{"compound": "amorphous SiO2 with 4.1 OH per nm²", "system": "reaction O-H* + MoCl5 → O-MoCl4* + HCl at a full inhibitor layer of (dimethylamino)dimethyl(3,3,3-trifluoropropyl)silane (bound by SiMe2(C2H4CF3)(NMe2) + H* → SiC5H10F3* + C2H7N; 2.1 per nm²), 1.45 nm² cell", "method": "HSE06-D3(BJ)//r2SCAN+rVV10", "remark": "not checked against measurements; an unconfirmed saddle; one patch of a glass that a learned potential made; the slab has a lower form", "transition-state energy (relative to the separated reactants) [eV]": 0.53, "activation barrier (from the adsorbed state) [eV]": 1.22, "shift of the transition-state energy by the inhibitor (inhibited less uninhibited surface, each at its best site) [eV]": 1.04}
{"compound": "bare tungsten(110)", "system": "reaction [C4H9S]* + Si2Cl6 → Cl* + [C4H9S]Si(SiCl3)Cl2 at a full inhibitor layer of butanethiol (bound by BuSH → C4H9S* + ½ H2; 6.1 per nm²), supercell area 1.48 nm², p_gas = 10 Pa", "method": "transition-state theory on optB88-vdW//r2SCAN+rVV10", "remark": "not checked against measurements; an inhibitor lifts off the surface, over an unknown barrier; from a constrained structure, not a true saddle; with estimated vibrations", "log10 of the rate constant of the reaction from the adsorbed state in s⁻¹ (400 °C)": -13.3}
{"compound": "amorphous Si3N4 with 4.3 F and 4.3 NH per nm²", "system": "tetrakis(ethylmethylamido)hafnium adsorbed, 1.16 nm² cell, gas at 10 Pa", "method": "transition-state theory on rev-vdW-DF2//r2SCAN+rVV10", "remark": "not checked against measurements; crowded by its periodic images; one patch of a glass that a learned potential made; the slab has a lower form", "log10 of the equilibrium fractional coverage by the intact molecule, ignoring reactions (250 °C)": -8.5}
{"compound": "a-HfO₂ with an OH site density of 6.7 sites/nm²", "system": "tetraisopropoxohafnium adsorbed on a full inhibitor layer of bis(dimethylamino)dimethylsilane (bound by SiMe2(NMe2)2 + H* → SiC4H12N* + C2H7N; 1.7 per nm²), less one molecule per cell,, in-plane cell area 1.19 nm²", "method": "transition-state theory on r2SCAN+rVV10", "remark": "not checked against measurements; crowded by its periodic images; one patch of a glass that a learned potential made; with estimated vibrations", "Arrhenius activation energy of molecular desorption (250 °C) [eV]": 1.81, "log10 of the prefactor of molecular desorption in s⁻¹ (250 °C)": 23.8, "log10 of the rate constant of molecular desorption in s⁻¹ (150 °C)": 2.2, "log10 of the rate constant of molecular desorption in s⁻¹ (250 °C)": 6.4, "log10 of the rate constant of molecular desorption in s⁻¹ (350 °C)": 9.2}
{"compound": "bare Ru(0001)", "system": "reaction [C7H7N]H* + Hf(NMe2)4 → [C7H7N]Hf(NMe2)3* + HNMe2 (Hf(NMe2)4 = tetrakis(dimethylamido)hafnium) at a full inhibitor layer of p-toluidine (bound by toluidine → C7H8N* + ½ H2; 1.9 per nm²), 1.57 nm² cell, gas at 10 Pa", "method": "transition-state theory on r2SCAN+rVV10", "remark": "not checked against measurements; with estimated vibrations", "log10 of the net rate per site in s⁻¹, ignoring competing reactions (150 °C)": -6.0, "log10 of the net rate per site in s⁻¹, ignoring competing reactions (250 °C)": -6.1, "log10 of the net rate per site in s⁻¹, ignoring competing reactions (350 °C)": -6.2}
{"compound": "bare Mo(110)", "system": "reaction [C5H13O2Si]* + Mo(CO)6 → [C5H13O2Si]Mo(CO)5* + CO at a full inhibitor layer of trimethoxy(propyl)silane (bound by Si(nPr)(OMe)3 → SiC5H13O2* + CH2O* + ½ H2; 2.0 per nm²), 1.54 nm² cell, gas at 10 Pa", "method": "transition-state theory on optB88-vdW//r2SCAN+rVV10", "remark": "not checked against measurements; from a constrained structure, not a true saddle; the top may be a constrained point on the way into the layer; with estimated vibrations", "log10 of the rate constant of the reaction from the adsorbed state in s⁻¹ (250 °C)": 1.0, "log10 of the reaction probability per collision (250 °C)": -10.0}
{"compound": "bare TiN(100)", "system": "reaction MoO2Cl2 → MoO2Cl2* (between the inhibitors) at a full inhibitor layer of butylsilane (bound by SiH3(nBu) → SiC4H11* + ½ H2; 5.6 per nm²), 1.78 nm² cell", "method": "r2SCAN+rVV10", "remark": "not checked against measurements; the reference layer relaxed to a lower form; the top may be a constrained point on the way into the layer", "transition-state energy (relative to the separated reactants) [eV]": 2.66, "activation barrier (from the adsorbed state) [eV]": 2.96}
{"compound": "model of the native oxide film on cobalt, wurtzite CoO(0001) with bridging OH at a surface density of 5.7 nm⁻²", "system": "reaction MoO2Cl2 → MoO2Cl2* (between the inhibitors) at a full inhibitor layer of 3-hexyne (bound by hexyne + H* → C6H11*; 2.8 per nm²), less one molecule per cell,, supercell area 1.40 nm², p_gas = 10 Pa", "method": "transition-state theory on optB88-vdW//r2SCAN+rVV10", "remark": "not checked against measurements; a lower path may exist; a surface atom is drawn up, over an unknown barrier; from a constrained structure, not a true saddle; the reference layer relaxed to a lower form; the top may be a constrained point on the way into the layer; this method nearly closes the oxide's gap; with estimated vibrations", "log10 of the rate constant of the reaction from the adsorbed state in s⁻¹ (400 °C)": -1.3}